| crystal | space group | system | functional | remark | computed band gap [eV] |
|---|---|---|---|---|---|
| Hf3Co | Cmcm | - | PBEsol | - | 0.00 |
| GaVF6 | R-3 | - | r²SCAN+rVV10 | - | 1.14 |
| V3N2 | R-3c | - | r²SCAN | - | 0.00 |
| MnSnF4 | P-1 | - | r²SCAN+U | - | 3.41 |
| Sr3Nd4O9 | Cc | - | HSE06 | 4f levels left out | 5.40 |
| Os3Ge | P4/mmm | - | r²SCAN | - | 0.00 |
| La2MgHfO6 | P2_1/c | - | HSE06 | - | 6.19 |
| Sc4N | Pm-3m | spin-unpolarized | r²SCAN | - | 0.00 |
| Ca16Sn15AsO48 | P-1 | - | r²SCANh | - | 0.66 |
| Ba4Ge2O | P2_1/m | - | r²SCAN+rVV10 | - | 0.00 |
| Li12AgPa3Se16 | C2 | - | HSE06 | - | 0.60 |
| CsSbF6 | R-3 | - | HSE06 | - | 7.85 |